Formula  Case  Theory  Nearest-neighbour Pd–Te distance, charge state -2 [Å]  Distance of the Pd atom from the lattice site, charge -2 [Å]
zinc-blende cadmium telluride  substitutional Pd on the Cd site  r²SCAN+rVV10  2.62  0.05